Calculated properties

CeCu2NpO2S2 (P4mm, No. 99); DFT (r2SCAN); magnitude of ms(Ce) with SOC: 0.92 μ_B; magnitude of ms(Np) with SOC: 3.15 μ_B; net spin moment with SOC: 4.86 μB per formula unit